DFT results

Task: estimate the PBEsol result for In3GaP2Sb2 [C2].
Answer: enthalpy of formation -0.1 eV atom⁻¹

Q: What does r²SCAN+D3(BJ) give for Au2P2SSe3 [P1]?
A: The enthalpy of formation is -0.1 eV atom⁻¹.

Q: What does r²SCAN+D3(BJ) give for HgI2Cl [P1]?
A: The enthalpy of formation is -0.6 eV atom⁻¹.

Q: What does PBEsol give for La2RuSrY [P4/mmm]?
A: The enthalpy of formation is -0.1 eV atom⁻¹.

Q: What does LDA give for Mo2Si [I4/mcm]?
A: The enthalpy of formation is -0.3 eV atom⁻¹.

Q: What does PET-OMAD-S (machine-learned potential) give for In4SbBi3 [P-43m]?
A: The enthalpy of formation is 0.0 eV atom⁻¹.

Task: estimate the SOGGA result for ordered Al2Se2.5S0.5 [P1].
Answer: enthalpy of formation -0.8 eV atom⁻¹

Q: What does WC give for CrNa2S4Ti [P2/m] (remark: doubtful: it includes the strain energy of another functional's geometry)?
A: The enthalpy of formation is -1.3 eV atom⁻¹.

Q: What does r²SCAN give for AgCl6InLi2 [R3]?
A: The enthalpy of formation is -1.5 eV atom⁻¹.

Q: What does PBEsol give for AgAu2Si [R-3m]?
A: The enthalpy of formation is 0.0 eV atom⁻¹.

Task: estimate the optB88-vdW result for Ca2SeSrTe2 [C2/m] (remark: doubtful: it includes the strain energy of another functional's geometry).
Answer: enthalpy of formation -1.9 eV atom⁻¹

Task: estimate the vdW-DF3-opt1 result for CaIrRuSn2 [I-4m2].
Answer: enthalpy of formation -0.3 eV atom⁻¹